Computed values

Crystal  Space group  System  Functional  Remark  Result
orthorhombic MgAlSi  Pnma  -  r2SCAN  not checked against measurements  (ħω_p,a)² 11.0 eV²; bb component of the squared intraband plasma frequency, (ħω_p,bb)² 48.7 eV²; squared Drude plasma frequency (ħω_p)² along c 38.1 eV²
monoclinic Sr2Pt2In  C2/c  structure optimized with r2SCAN, axes chosen so that a > c > b  PBEsol  -  ⟨v_F⟩ 4.27 ×10⁵ m/s
monoclinic Zr7As4  C2/m  structure optimized with r2SCAN, axes chosen so that a > c > b  LAK  -  ⟨v_F⟩ 2.58 ×10⁵ m/s
gas-phase electron-impact dissociative ionization MoH6 + e⁻ → MoH5⁺ (rearranged) + H + 2e⁻  -  -  B2GP-PLYP-D3(BJ)//ωB97X-D3(BJ)  not checked against measurements  thermodynamic threshold energy at 0 K 9.97 eV
aqueous-phase Si–C scission by OH⁻ in the Si(OH)3-CH2SiH3 cluster model of SiC or SiCO  -  extra explicit waters: 3, etchant: 1 M, mechanism: associative  ωB97M-V/C-PCM//B3LYP-D4  this method missed its lab check  ΔG‡ at 25 °C (maximum rise in G from the reactants or any prior minimum) 88.7 kJ mol⁻¹; log10 of the reaction rate per bond in 1/s from the Eyring equation at 25 °C with 1 M etchant -2.8
single Ru impurity on a subsurface Co site 4.0 Å deep in ferromagnetic Co(0001)  -  -  RPBE on rescaled rev-vdW-DF2 geometries  the same calculation in rev-vdW-DF2 missed its lab check on pure metals  Ru-for-Co substitutional energy E_subst (reference states: pure solid Ru, pure ferromagnetic solid Co) 0.67 eV
gaseous CH3N(CH3)CH2CHCH2  -  10 Pa in 100 Pa of N2  unimolecular rate theory on CCSD(T)//PBE0-D3(BJ)  the same calculation in ωB97M-V missed its lab check on main-group rates; faster routes may be missing; the program warned about an electronic state  decadic logarithm of the maximum total rate coefficient for single-step unimolecular decomposition in s⁻¹ at 100 °C -18.6; decadic logarithm of the maximum total rate coefficient for single-step unimolecular decomposition in s⁻¹ at 200 °C -10.5; decadic logarithm of the maximum total rate coefficient for single-step unimolecular decomposition in s⁻¹ at 300 °C -5.3; decadic logarithm of the maximum total rate coefficient for single-step unimolecular decomposition in s⁻¹ at 400 °C -1.6; T at which k_uni,max = 0.01 s⁻¹ (upper bound, all one-step unimolecular decomposition channels) 385 °C
amorphous In-Ga-Zn-O (In:Ga:Zn = 3:2:1)  -  Zn atom (bonded to 4 O; 3.52 Å from the defect) at an O vacancy holding one H (charge -1; as H on metal; the missing O was bonded to 3 In and 1 Ga; nearest metals Ga at 2.0 Å, In at 2.3 Å, In at 2.3 Å, In at 2.8 Å and Zn at 3.5 Å)  r2SCAN  such values missed their lab check; a learned potential made the glass; it may ionize in a larger cell; metals trap two of the electrons, and in HSE06 such forms are almost never as stable as charge +1; includes a lasting rearrangement of the glass; the sign means little, as η is near 1  ⁶⁷Zn quadrupolar coupling constant C_Q 19.8 MHz; asymmetry η_Q of the quadrupole coupling tensor 0.91
the gas-phase dissociative electron attachment e⁻ + V(SiH3)Cl3 → V(SiH3)Cl2 + Cl⁻  -  -  r²SCAN-D4//ωB97X-D3(BJ)  not checked against measurements  thermodynamic threshold energy at 0 K 0.20 eV
diamond-cubic germanium  Fd-3m  substitutional carbon dopant (C(Ge)), most stable geometry for each charge state  r2SCAN  -  V_rel (q = 0) -27.0 Å3; rate of change of formation energy with (001) in-plane biaxial tensile strain at charge 0 157 meV/%; ∂E_form/∂ε for [110] uniaxial loading with free lateral relaxation, tensile strain positive, charge 0 77 meV/%
polar orthorhombic ZrO2 (space group 29) with cation-site Sc at 6.25% and compensating O vacancies on 1.56% of the O sublattice  -  -3% biaxially strained (111) film, disorder represented by a single Zr30Sc2O63 SQS, concerted polarization flip, polar and spacer layers exchanging roles  PBEsol  not checked against measurements  energy barrier for polarization reversal 32.7 meV per formula unit; E_reversed − E_initial (dopants fixed in place) 20.9 meV per formula unit; spontaneous polarization P_s (half the switched charge along c) 56.6 μC/cm2
(2×1)-reconstructed Si0.5Ge0.5(100) surface with every dimer atom capped by a single H  -  recoil ejection of GeH from the surface, kick 25° from the outward normal at a random open azimuth to the group GeH as a whole, which has 2 Ge-Ge and 1 Ge-Si bonds to the surface and whose Ge lies 1.45 Å below the highest atom, 1.22 nm² cell at 0 K, one trajectory after a recoil of 8.49 eV  r²SCAN molecular dynamics  -  GeH kinetic energy perpendicular to the surface at 12.76 fs 6.11 eV; GeH kinetic energy perpendicular to the surface at 25.32 fs 4.49 eV; GeH kinetic energy perpendicular to the surface at 42.85 fs 2.78 eV; GeH kinetic energy perpendicular to the surface at 62.13 fs 1.85 eV; GeH kinetic energy perpendicular to the surface at 87.62 fs 1.17 eV; GeH kinetic energy perpendicular to the surface at 119.79 fs 0.79 eV
MgSiO3 in the amorphous state  -  reaction Si-O + H2O → Si-OH + H-O of one molecule with one Si-O bond, one typical bond, r = 1.62 Å, θ(Si–O–Si) = 122°, nearest neighbors of attacked Si: 4 O, of leaving O: 2 Si  r²SCAN on r²SCAN+rVV10 geometries  barely checked against measurements; a learned potential made the glass; other bonds change too; probably about 0.2 eV too low, to judge by coupled cluster on molecules; the search is unsure in glasses with a metal; the highest of 2 saddles; the attacked bond doesn't fully break  energy of the transition state with respect to the separated reactants (free molecule and glass) 1.03 eV
gaseous SiMe2(iPr)  -  name: isopropyldimethylsilicon  CCSD(T)//ωB97X-D3(BJ)  -  EA (adiabatic) 1.05 eV
clean (110) surface of tungsten  -  WCl5 adsorbed on a full inhibitor layer of acetylacetone (enol) (bound by Hacac → C5H7O2* + ½ H2; 2.7 per nm²), less one molecule per cell,, cell footprint 1.48 nm²  rev-vdW-DF2//r²SCAN+rVV10  not checked against measurements  molecular E_ads, negative for exothermic adsorption -5.63 eV
amorphous In-Ga-Zn-O (In:Ga:Zn = 1:1:4)  -  In atom (with a share of the trapped electrons; neighbours O at 2.15, 2.17, 2.27, 2.36 and 2.53 Å; nearest metal In at 2.90 Å; 3.18 Å from the defect) at interstitial H (charge -1; as a hydroxyl; nearest metals Zn at 2.2 Å, Zn at 2.7 Å, In at 2.7 Å, Zn at 2.7 Å and Zn at 2.8 Å)  r²SCAN ΔSCF  not checked against measurements; a learned potential made the glass; it may ionize in a larger cell; metals trap two of the electrons, and in HSE06 such forms are almost never as stable as charge +1; without the cell's charged background, about 0.2 eV higher per unit of positive charge  In 3d XPS binding energy shift vs. the mean over In atoms in the defect-free film -0.54 eV
O vacancy with one H inside, in amorphous InZnO (cation ratio In:Zn = 1:2)  -  q = -1, H bound to Zn (1.71 Å), In (2.04 Å) and In (2.13 Å), with its nearest O at 2.66 Å  r2SCAN  a learned potential made the glass; this method's wavenumbers just missed their lab check  largest harmonic wavenumber of the hydrogen vibrations 1363 cm^-1; Q_B(H) -0.49 e
an isolated pair of neutral Be and Cu atoms  -  lowest electronic state found, head-on collision, by centre-of-mass energy  scalar-relativistic ωB97M-V  not checked against measurements  r_min at 1 eV 1.504 Å; r_min at 3 eV 1.367 Å; r_min at 10 eV 1.134 Å; r_min at 30 eV 0.896 Å; r_min at 100 eV 0.666 Å; r_min at 300 eV 0.4741 Å
beta-Ga2O3 (C2/m) containing 1.6×10²¹ cerium atoms per cubic centimeter in place of 4.17% of its gallium atoms  -  periodic neutral impurity centers of C_1h symmetry, 6 O in the first coordination shell, pristine r2SCAN lattice vectors, non-SOC calculation  LAK on r²SCAN geometries  not checked against measurements; one dopant per cell can't show mixed charge states; dopant states pin the Fermi level, so the carrier count is an estimate  free electrons per dopant 0.10
an interstitial O2 molecule in amorphous In-Ga-Zn oxide (In:Ga:Zn = 1:3:2)  -  at a site beside a void where it rests at charge 0 as a triplet O2 molecule, with O bonded to no metal, and O bonded to no metal  r2SCAN  a learned potential made the glass; not checked against measurements, and a related check on crystals missed; one site in one model  transition level (0/-2) below E_c 0.25 eV; acceptor level (0/-1) below E_c 0.12 eV; double acceptor level (-1/-2) below E_c 0.37 eV
the gas-phase dissociative ionization e⁻ + WFCl → WF + Cl⁺ + 2 e⁻  -  -  ωB97M-V//ωB97X-D3(BJ)  not checked against measurements; includes a large, rough spin-orbit shift; a ground state's spin is unsure  thermodynamic threshold energy at 0 K 18.05 eV
beta-Si3N4  P63/m  B migration by the interstitial mechanism, path: the lowest for long-range travel along one line, charge +1  HSE06  not checked against measurements  lowest principal value of the migration dipole tensor, P_saddle − ⟨P_ground⟩ with the ground state averaged over its orientations (positive when it dilates the lattice) 2.8 eV; ΔP_2 (ΔP_1 ≤ ΔP_2 ≤ ΔP_3), principal values of the saddle-point elastic dipole minus the orientation-averaged ground-state dipole, positive = expansive 4.8 eV; largest principal value of the saddle-point elastic dipole tensor relative to the orientationally averaged ground-state dipole tensor (positive for lattice expansion) 23.9 eV
amorphous In-Ga oxide (In:Ga = 2:1)  -  O atom (neighbours Ga at 1.84 Å (which has 3 O), In at 2.10 Å (6 O), In at 2.11 Å (5 O); 3.34 Å from the defect) at an O vacancy (charge +1; the missing O was bonded to 2 In and 2 Ga; nearest metals Ga at 1.8 Å, In at 2.5 Å, Ga at 2.6 Å, In at 2.8 Å and Ga at 3.4 Å)  LAK on r²SCAN geometries  a learned potential made the glass; it may ionize in a larger cell; this form is never the stable one in HSE06  spin-up minus spin-down s-electron count in the atomic PAW sphere 0.005 electrons; p-projected spin density integrated over the atomic PAW sphere 0.031 electrons
wurtzite GaN containing 4.17 at.% boron relative to total cations  -  zero external stress, single Ga46B2N48 SQS cell, lowest-lying free (unconstrained) switching path found, 48-f.u. cell  r²SCAN+rVV10  not checked against measurements  energy barrier for polarization reversal 114.8 meV per formula unit
CH3NH2* → CH2NH2* + H* on Ni/Si-terminated NiSi(111)  -  -  optB88-vdW//rev-vdW-DF2  the same calculation in rev-vdW-DF2 missed its lab check; a much lower path may exist  activation energy from the adsorbed reactant 1.71 eV; apparent activation barrier, referenced to the gas-phase reactant 0.26 eV
Au_Ta in a-TaN  -  averaged over sites  PBEsol on r²SCAN geometries  not checked against measurements; a learned potential made the glass  ΔE_sub, reference: bulk Au, bulk Ta 3.26 eV
amorphous SiO2 between Mo(110) electrodes with 1.8 more O per nm²  -  Mo atom (bonded to 1 O at 1.95 Å and 10 Mo at 2.62 to 3.25 Å; in the electrode's outer plane) in a stack  r²SCAN ΔSCF  atoms' shifts narrowly missed their lab check; one small model of the interface; the stack has a lower, rebuilt form  Mo 3d5/2 binding energy relative to the Fermi level, calibrated to one measured line 228.28 eV; Mo 3d BE shift vs. the electrode-interior average 0.21 eV
zinc-blende indium phosphide  -  silicon in an interstitial position (Si(i))  r²SCAN+rVV10 with HSE06 band edges  a lower state may be missing; the guest may have taken a host atom's site  minimum stable charge q_min 0.00 e
InGaZnO4 in the amorphous state  -  O atom (bonded to 1 In and 2 Ga; to 1 In, 2 Ga and 1 Zn without the defect; 2.48 Å from the defect) at an O vacancy (charge +2; the missing O was bonded to 2 In, 1 Ga and 1 Zn; nearest metals Zn at 2.5 Å, In at 2.5 Å, Ga at 2.7 Å, In at 2.8 Å and Zn at 3.1 Å)  r2SCAN  not checked against measurements; a learned potential made the glass; without the cell's charged background, about 0.2 eV higher per unit of positive charge; with the core hole its sign may differ  initial-state O 1s core-level binding energy shift relative to the O average in the defect-free film 0.39 eV; initial-state chemical shift of the O 1s XPS binding energy from the same atom's defect-free value -0.01 eV
reaction RhF6* + AlI3* → RhF5* + AlFI3* on the Al/Rh-terminated RhAl(110) surface  -  -  rev-vdW-DF2  this method missed its lab check; no saddle, as the path falls straight to the products; further bonds break past the saddle; the top lies below the separated reactants or products  maximum energy along the proposed reaction path, relative to the separately adsorbed reactants -1.64 eV
reaction H2O + SiH(OH)(SiH3)(OSiH3) → Si(OH)2(SiH3)(OSiH3) + H2 in aqueous solution  -  solutes in molecular (undissociated) form, 1 M in pure water, implicit solvation only  DLPNO-CCSD(T)/CBS//B3LYP-D4 plus ωB97M-V/SMD solvation  checked against only a few measurements  Δ_rG(25 °C) -90.9 kJ mol⁻¹
α-Al2O3(0001)-supported Ni_4 cluster (bare support)  -  lowest total energy among the structures sampled, no cluster-surface reaction  PBEsol  the same calculation in r2SCAN+rVV10 missed its lab check; the flat form isn't level  average adatom–adatom binding energy per atom of the cluster, isolated-adatom reference (positive = attractive) 1.57 eV; reaction energy for cluster(N) → cluster(N−1) + isolated adatom, all adsorbed 2.36 eV; formation energy per metal atom (reference: bulk metal) 1.91 eV; E_bind per atom, free-atom reference (positive = stable) 3.55 eV; E_2 + E_2 − E_N (adsorbed clusters, N the total number of atoms) 2.08 eV